First-principles data

Task: estimate the HSE06 on r²SCAN geometries result for an O atom (bonded to 1 In and 2 Ga; 2.87 Å from the defect) at an O vacancy (charge 0; the missing O was bonded to 1 In and 2 Ga; nearest metals Ga at 1.5 Å, In at 1.9 Å, Ga at 2.2 Å, Ga at 3.4 Å and Ga at 3.5 Å) in amorphous indium gallium zinc oxide with an atomic ratio of In:Ga:Zn = 3:2:1 (remark: such values missed their lab check; a learned potential made the glass).
Answer: quadrupole coupling C_Q of ¹⁷O 5.82 MHz

Task: estimate the HSE06 on r²SCAN geometries result for an O atom (bonded to 2 In and 2 Zn; 2.98 Å from the defect) at interstitial H (charge -1; as a hydroxyl; nearest metals Zn at 2.4 Å, In at 2.6 Å, In at 2.7 Å, Zn at 2.8 Å and In at 2.9 Å) in amorphous In-Zn-O with In:Zn = 2:1 (remark: such values missed their lab check; a learned potential made the glass; it may ionize in a larger cell; metals trap two of the electrons, and in HSE06 such forms are almost never as stable as charge +1; includes a lasting rearrangement of the glass).
Answer: quadrupole coupling C_Q of ¹⁷O 1.58 MHz

Q: What does HSE06 on r²SCAN geometries give for an O atom (bonded to 3 Ga; 3.37 Å from the defect) at interstitial H (charge +1; as a hydroxyl; nearest metals Ga at 2.3 Å, Ga at 2.5 Å, Ga at 2.5 Å, Ga at 2.7 Å and Ga at 3.2 Å) in amorphous In-Ga-O with In:Ga = 1:5 (remark: such values missed their lab check; a learned potential made the glass)?
A: The quadrupole coupling C_Q of ¹⁷O is 5.43 MHz.

Task: estimate the r²SCAN result for an O atom (bonded to 1 Ga and 2 Zn at 1.83 to 1.94 Å) in amorphous Ga-Zn-O with Ga:Zn = 5:1 (quenched sample no. 5, free of defects) (remark: such values missed their lab check; a learned potential made the glass).
Answer: quadrupole coupling C_Q of ¹⁷O 4.59 MHz and field-gradient asymmetry η 0.23

Q: What does LAK on r²SCAN geometries give for an O atom (bonded to 3 Ga; 2.49 Å from the defect) at an O vacancy (charge 0; the missing O was bonded to 2 In and 1 Ga; nearest metals Ga at 1.7 Å, In at 1.9 Å, In at 2.4 Å, In at 3.0 Å and Ga at 3.1 Å) in amorphous In-Ga-O with In:Ga = 2:1 (remark: such values missed their lab check; a learned potential made the glass)?
A: The quadrupole coupling C_Q of ¹⁷O is 5.41 MHz.

Q: What does r²SCAN give for an O atom (bonded to 3 Ga at 1.84 to 1.97 Å) in amorphous In-Ga-Zn oxide (In:Ga:Zn = 2:3:1) (defect-free, quenched sample 4) (remark: such values missed their lab check; a learned potential made the glass)?
A: The quadrupole coupling C_Q of ¹⁷O is 5.27 MHz and the field-gradient asymmetry η is 0.60.

Q: What does HSE06 on r²SCAN geometries give for an O atom (bonded to 2 Ga and 1 Zn; 3.69 Å from the defect) at interstitial H (charge -1; as H on metal; nearest metals Ga at 1.6 Å, Zn at 1.8 Å, Zn at 3.0 Å, Ga at 3.4 Å and Ga at 3.4 Å) in amorphous Ga-Zn oxide (Ga:Zn = 2:1) (remark: such values missed their lab check; a learned potential made the glass; usually not the lowest form at this charge)?
A: The quadrupole coupling C_Q of ¹⁷O is 5.44 MHz.

Q: What does LAK on r²SCAN geometries give for an O atom (bonded to 3 Ga; 3.99 Å from the defect) at an O vacancy (charge +2; the missing O was bonded to 1 In, 1 Ga and 1 Zn; nearest metals Zn at 2.2 Å, In at 2.4 Å, Ga at 2.7 Å, Ga at 3.2 Å and Ga at 3.8 Å) in amorphous indium gallium zinc oxide with an atomic ratio of In:Ga:Zn = 1:4:1 (remark: such values missed their lab check; a learned potential made the glass)?
A: The quadrupole coupling C_Q of ¹⁷O is 4.54 MHz.